{"compound": "PtAlNbO6", "space_group": "P21212", "method": "r2SCAN", "volume [Å³ per atom]": 10.3}
{"compound": "tetragonal MnBe3", "space_group": "P-4m2", "method": "r2SCAN", "volume [Å³ per atom]": 8.9}
{"compound": "orthorhombic VWN3", "space_group": "Pca21", "method": "r²SCAN+rVV10", "volume [Å³ per atom]": 9.6}
{"compound": "cubic PbFe6O10", "space_group": "F23", "method": "r²SCAN+U", "volume [Å³ per atom]": 14.8}
{"compound": "InMo3N5", "space_group": "P4/mmm", "method": "r2SCAN", "volume [Å³ per atom]": 12.9}
{"compound": "hexagonal Y2BiSe", "space_group": "P63/mmc", "method": "r2SCAN", "volume [Å³ per atom]": 27.8}
{"compound": "rhombohedral Cu4Si3", "space_group": "R-3m", "method": "r2SCAN", "volume [Å³ per atom]": 14.4}
{"compound": "Y2Si5", "space_group": "P-62m", "method": "r2SCAN", "volume [Å³ per atom]": 19.5}
{"compound": "monoclinic Sr2TeO5", "space_group": "C2/c", "method": "r2SCAN", "volume [Å³ per atom]": 14.2}
{"compound": "orthorhombic PdWO4", "space_group": "Cmmm", "method": "r²SCANh", "volume [Å³ per atom]": 13.5}
{"compound": "triclinic GaNbWO6", "space_group": "P-1", "method": "r2SCAN", "volume [Å³ per atom]": 10.8}
{"compound": "cubic Mn3Ni2N", "space_group": "P4132", "method": "r2SCAN", "volume [Å³ per atom]": 11.0}
{"compound": "trigonal Mo4Tc6O27", "space_group": "P-3m1", "method": "r²SCAN+U", "volume [Å³ per atom]": 18.9}
{"compound": "triclinic MgSb2SiTe6", "space_group": "P-1", "system": "no spin", "method": "r²SCAN+rVV10", "volume [Å³ per atom]": 33.3}
{"compound": "rhombohedral CsPb2BSe4", "space_group": "R3", "method": "r²SCAN+rVV10", "volume [Å³ per atom]": 31.9}
{"compound": "monoclinic Ni3HfO5", "space_group": "Pc", "method": "r²SCAN+U", "volume [Å³ per atom]": 10.3}
{"compound": "BeGa2SiN4", "space_group": "I-4", "method": "r2SCAN", "volume [Å³ per atom]": 9.7}
{"compound": "tetragonal AcBiOTeS", "space_group": "P4/nmm", "method": "vdW-DF3-opt2", "volume [Å³ per atom]": 26.9}
{"compound": "monoclinic Bi2PdHfO6", "space_group": "P21/c", "method": "r2SCAN", "volume [Å³ per atom]": 14.5}
{"compound": "rhombohedral MoCuAsS", "space_group": "R3m", "method": "r²SCAN+rVV10", "volume [Å³ per atom]": 16.3}
{"compound": "triclinic FeBi", "space_group": "P-1", "method": "r²SCAN+rVV10", "volume [Å³ per atom]": 23.8}
{"compound": "tetragonal Sc2InN3", "space_group": "P4/nmm", "method": "r2SCAN", "volume [Å³ per atom]": 15.4}
{"compound": "full-Heusler Fe2TaAl", "method": "r2SCAN", "volume [Å³ per atom]": 12.6}
{"compound": "monoclinic AlRuVO5", "space_group": "P21/c", "method": "r²SCAN+U", "volume [Å³ per atom]": 9.7}